Simulation summary

Compound	Space group	System	Theory	Remark	Result
Zn$_{4}$SeS$_{3}$	P-43m	substitutional Re impurity at the Zn site, ordered alloy	DD-RSH-CAM	-	distance from the Re atom to its nearest neighbour, S (charge 0) 2.42 Å; displacement of the Re atom from the lattice site (charge 0) 0.21 Å; distance from the Re atom to its nearest neighbour, S (charge -1) 2.38 Å; displacement of the Re atom from the lattice site (charge -1) 0.53 Å
gaseous CH2Br2	-	name: dibromomethane	binary-encounter-Bethe (BEB) theory on G0W0 levels//ωB97X-D3(BJ)	not checked against measurements	electron energy at the peak of the ionization cross section 64 eV
a-In-Zn-O (cation ratio In:Zn = 1:2)	-	O atom (neighbours Zn at 2.07 Å (which has 3 O), Zn at 2.07 Å (4 O), Zn at 2.11 Å (5 O), Zn at 2.13 Å (5 O), Zn at 2.32 Å (5 O); 2.67 Å from the defect) at an O vacancy (charge 0; the missing O was bonded to 4 Zn; nearest metals Zn at 1.4 Å, Zn at 1.6 Å, Zn at 1.7 Å, Zn at 2.3 Å and Zn at 3.1 Å), broadening width 1 eV, energies corrected to reproduce the experimental peak in ZnO	r2SCAN with a full core hole	not checked against measurements; a learned potential made the glass	peak cross-section of the O K-edge absorption (1st of 4 peaks) 1.35 Mb; peak cross-section of the O K-edge absorption (2nd of 4 peaks) 0.71 Mb; peak cross-section of the O K-edge absorption (3rd of 4 peaks) 0.53 Mb; peak cross-section of the O K-edge absorption (4th of 4 peaks) 0.43 Mb
HfZrO4	Pc	F on O's site next to interstitial H, on the O site with 1 Hf + 2 Zr neighbours at a mean 2.11 Å, net spin 1 μB at charge -1 and 0 μB at charge -2	DD-r2SCAN	one charge is never the lowest (negative U); one vibration describes it poorly; such values missed their lab check	Huang Rhys factor (charge -1, from the geometry of charge -2) 40; effective phonon energy (charge -1, along the -1/-2 configuration coordinate) 29 meV; effective phonon energy (charge -2, along the -1/-2 configuration coordinate) 28 meV
a-In-Ga-O (cation ratio In:Ga = 1:2)	-	O atom (bonded to 1 In and 2 Ga at 1.81 to 2.20 Å) (the higher in coupling of 2 such), sample 6, generated by quenching, no defect introduced	LAK on r2SCAN geometries	such values missed their lab check; a learned potential made the glass	quadrupole coupling C_Q of ¹⁷O 6.08 MHz
hydroxylated wz-ZnO ((10-10)) with surface densities of 3.0 terminal OH, 3.0 bridging OH and 3.0 H$_{2}$O per nm²	-	reaction O-H* + SiH2(NEt2)2 → O-SiH2(NEt2)* + HNEt2 (first ligand exchange), surface cell area 1.34 nm²	HSE06-D3(BJ)//r2SCAN+rVV10	r2SCAN+rVV10 missed its lab check on barriers; a higher saddle may lie on the way; a lower path may exist; crowded by its periodic images	activation barrier (from the adsorbed state) 0.32 eV; transition-state energy (relative to the separated reactants) -0.53 eV
theta-Al$_{2}$O$_{3}$ (001) slab model (space group C2/m, 6 cation layers, no substrate)	-	hkl relative to a 11.8 Å × 2.9 Å × 5.6 Å cell, unpassivated	r2SCAN+rVV10	not checked against measurements	surface energy (mean of both faces) 2.31 J/m2; energy relative to the bulk α (corundum, R-3c) phase 488.0 meV per cation
OH-terminated α-cristobalite SiO$_{2}$(101) with 4.9 OH nm⁻² as single silanols	-	reaction O-Al(NMe2)2* + NH3 → O-Al(NH2)(NMe2)* + HNMe2 (co-reactant's ligand exchange; following O-H* + Al(NMe2)3 → O-Al(NMe2)2* + HNMe2; the grafted Al is bonded to one O and one OH of the surface), 1.63 nm² surface cell	r2SCAN+rVV10	the saddle covers only a later part of the step	change in the cell's outward dipole (at the transition state, from the surface before the step) 0.58 e Å
a single In adatom on monolayer WSe2	-	-	transition-state theory on r2SCAN+rVV10	this method missed its lab check on barriers; only a scale, as the barrier is under 3 kT	rate per path of hopping in the easiest direction (250 °C) 1e+11 s⁻¹; rate per path of hopping in the easiest direction (400 °C) 1.7e+11 s⁻¹
monoclinic HfO$_{2}$	-	substitutional Cd impurity at the Hf site, charge -1, spin 1/2, about C1 symmetry, nucleus: Hf with 7 O at 2.08 to 2.16 Å, 2.08 Å from the atom with the most spin	PBEsol on HSE06 geometries	this charge is never the stable one; the isotropic part lacks core polarization	isotropic ¹⁷⁷Hf hyperfine coupling a -17.1 MHz; axial ¹⁷⁷Hf hyperfine coupling b (A∥ = a + 2b) 0.33 MHz
third transition state in the aqueous cleavage of the Zr-O bond of Zr(OH)3-OZr(OH)3 (a cluster model of ZrO2) by oxalic acid	-	3 further explicit waters, etchant at 1 mol/L, a path on which the metal first binds the new group; at this point: Zr-O breaks	ωB97M-V/SMD//B3LYP-D4	-	Zr-O Wiberg bond order (bond to the leaving group) 0.06; intrinsic atomic orbital charge on the central Zr 1.81 e; intrinsic atomic orbital charge on the leaving O -0.82 e
Ni	Fm-3m	kink in the B step (close-packed, with a triangular microfacet) on the (111) surface, unreconstructed, from the vicinal (9 11 5) surface with kinks 6.1 Å apart and terraces 7.1 Å wide	r2SCAN+rVV10 on rescaled PBEsol geometries	this method missed its lab check	kink formation energy 260 meV; mean distance between thermal kinks (estimated at 25 °C for independent kinks) 3000 nm; mean distance between thermal kinks (estimated at 200 °C for independent kinks) 71 nm; mean distance between thermal kinks (estimated at 400 °C for independent kinks) 11 nm
substrate-free film of 10 cation planes cut parallel to (110) from a halite-type GaN crystal (Fm-3m)	-	(2×2) cell, 5 H$_{2}$O(ads)/50 Å² on each side	r2SCAN+rVV10	not checked against measurements	energy relative to the bulk wurtzite (P63mc) phase and free H2O at 0 K 497.5 meV per cation; energy of the crystal that it was cut from relative to the bulk wurtzite (P63mc) phase 867.8 meV per cation
silyl-transfer reaction RhCl(PF3)2 + SiHCl3 → Rh(SiCl3)(PF3)2 + HCl in the gas phase	-	-	r2SCAN-D4//ωB97X-D3(BJ)	not checked against measurements; an atom bridges the metal and another atom in the product	reaction enthalpy at 298 K 11.3 kJ/mol
non-crystalline TiO$_{2}$	-	reaction Ti-O + CH3OH → Ti-OCH3 + H-O of one molecule with one Ti-O bond, at a typical 1.96 Å bond making Ti–O–Ti angles of 99° and 102°, target Ti bonded to 6 O, leaving O to 3 Ti	r2SCAN+rVV10	not checked against measurements; a learned potential made the glass; other bonds change too; the search is unsure in glasses with a metal	energy of the molecule beside the bond before it reacts (relative to the free gas and the empty glass) 0.00 eV
initially bare CoSi2(111), ending in a Si-Co-Si trilayer, after adsorbing 3.6 Cl per nm²	-	removal of one surface atom as SiCl4(g), 1.10 nm² cell	r2SCAN+rVV10	not checked against measurements; an upper bound	removal energy (at the easiest site found, with any ligands taken from the surface) 3.44 eV
otherwise clean GaP(110)	-	reaction PH3(g) + Cl* → PH2* + HCl(g) (exchange with a surface group; the molecule's H atom bonds to the surface group's Cl atom, and the rest of the molecule stays on the surface) at a surface Ga atom, a neighbouring P bears H, 1.25 nm² cell	RPBE//r2SCAN+rVV10	not checked against measurements	adsorption energy before reaction (negative if bound) -0.42 eV; reaction energy (from the separated reactants to the separated products) 0.98 eV; reaction energy (from the separated reactants to the adsorbed products, before desorption) 1.00 eV; desorption energy of the gaseous product -0.02 eV
rhombohedral LaAlO$_{3}$	-	substitutional Cu impurity at the Al site	r²SCAN	this charge state isn't settled	distance from the Cu atom to its nearest neighbour, O (charge -1) 1.97 Å; displacement of the Cu atom from the lattice site (charge -1) 0.01 Å; distance from the Cu atom to its nearest neighbour, O (charge -2) 2.08 Å; displacement of the Cu atom from the lattice site (charge -2) 0.01 Å
monoclinic ZrO2	P21/c	Cl on O's site next to Ta on Zr's site, charge 0, spin 1, on the O site with 3 Zr at a mean 2.09 Å, about C1 symmetry, nucleus: Zr with 6 O at 2.03 to 2.26 Å and 1 Cl at 2.61 Å, 3.63 Å from the atom with the most spin	PBEsol on HSE06 geometries	not checked against measurements; the sign means little, as η is near 1	quadrupole coupling eQVzz/h of ⁹¹Zr -35.7 MHz
HfO2/SiO2 on Si0.75Ge0.25(001) strained to Si	-	Si atom (bonded to 1 O at 1.61 Å, 1 Br at 2.23 Å and 2 Ge at 2.36 to 2.37 Å; bonded to the added Br; 0.4 Å into the Si0.75Ge0.25 from the Si0.75Ge0.25/SiO2 interface at the channel's lower face) at a Si dangling bond (backed by two Ge and one O) with added Br (charge 0; 0.6 Å into the amorphous SiO2 from the Si0.75Ge0.25/SiO2 interface at the channel's lower face) in a stack	PBEsol ΔSCF on HSE06 geometries	atoms' shifts narrowly missed their lab check; one small model of the interface; the alloy is an ordered stand-in; the frozen core made Si's shifts 12% too large in test molecules	core-level Si 2p binding-energy shift (relative to the same atom without the defect) 0.56 eV; initial-state part of the Si 2p shift (relative to the same atom without the defect) 0.68 eV; final-state (screening) part of the Si 2p shift (relative to the same atom without the defect) -0.12 eV
conversion of [Ge(OH)$_{4}$] to [Ge(C$_{6}$H$_{5}$O)(OH)$_{3}$(H$_{2}$O)] by uptake of one C$_{6}$H$_{6}$O molecule in water	-	ligand, in any protonation state: phenolate	PBE0-D3(BJ)/SMD//B3LYP-D4 with 12 explicit outer waters	not checked against measurements, and ωB97M-V/SMD's mean absolute error on binding constants is 2.5 log units	log10 of the equilibrium constant at 25 °C -4.9
gaseous Si(iPr)F2	-	name: difluoro(isopropyl)silicon	G0W0@ωB97X-D3(BJ)//ωB97X-D3(BJ)	not checked against measurements	binding energy of occupied level 1 (counted from the highest, with levels of like energy grouped) 8.9 eV; binding energy of occupied level 2 (counted from the highest, with levels of like energy grouped) 11.5 eV; binding energy of occupied level 3 (counted from the highest, with levels of like energy grouped) 12.1 eV; binding energy of occupied level 4 (counted from the highest, with levels of like energy grouped) 12.8 eV; binding energy of occupied level 5 (counted from the highest, with levels of like energy grouped) 14.2 eV; binding energy of occupied level 6 (counted from the highest, with levels of like energy grouped) 14.6 eV
Ta/Mo(110) (single adatom, 3% biaxial compression)	-	-	PBEsol	not checked against measurements	hopping diffusion barrier in the easiest direction 0.494 eV
non-crystalline Zn$_{2}$SiO$_{4}$	-	reaction Zn-O + HF → Zn-F + H-O of one molecule with one Zn-O bond, one representative bond of length 1.95 Å between the attacked Zn (bound to 4 O) and the departing O (bound to 1 Si and 2 Zn, at 109° and 135° to the bond)	rev-vdW-DF2 on r2SCAN+rVV10 geometries	the same calculation in r2SCAN+rVV10 missed its lab check on reaction energies; a learned potential made the glass; other bonds change too; the search is unsure in glasses with a metal; the attacked bond doesn't fully break	reaction energy (from the free gas and the empty glass, negative if favourable) 0.55 eV